Simulation summary

[SbCl(OH)₃]⁻ in aqueous solution (singlet, see-saw structure) was studied in B3LYP-D4/C-PCM with 12 explicit outer waters, where its average Sb–Cl bond length equals 3.049 Å, its average Sb–OH bond length equals 2.036 Å, its number of H-bonds donated by the solute to the outer waters equals 3 and its number of HOH···solute hydrogen bonds from the outer waters equals 7.